crystal  case  functional  remark  E_rxn (separated products vs. separated reactants) [eV]  reaction energy excluding product desorption (separated reactants to adsorbed products) [eV]  desorption energy of the gaseous product [eV]
rutile SnO2(110), hydroxylated with 4.7 terminal OH/nm² and 4.7 bridging OH/nm²  reaction O-H* + InMe3 → O-InMe2* + CH4 (first ligand exchange), surface supercell of 1.29 nm²  HSE06-D3(BJ)//r2SCAN+rVV10  not checked against measurements; other bonds change too; sensitive to the slab's thickness  -2.19  -2.38  0.20